Compound, Symmetry, Case, Theory, Remark, log₁₀ of the Si diffusivity for net mass transport (not the tracer diffusivity) in cm²/s at 100 °C, log₁₀ of the Si diffusivity for net mass transport (not the tracer diffusivity) in cm²/s at 300 °C, log₁₀ of the Si diffusivity for net mass transport (not the tracer diffusivity) in cm²/s at 400 °C
cubic CoSi2, Fm-3m, 0.2 at.% Si-rich, PBEsol + transition-state theory with r2SCAN vibrations, the same calculation in r2SCAN missed its lab check on diffusion in compounds; the vibrations may not be converged with the k-points; a lower path may exist, -39.1, -27.0, -23.6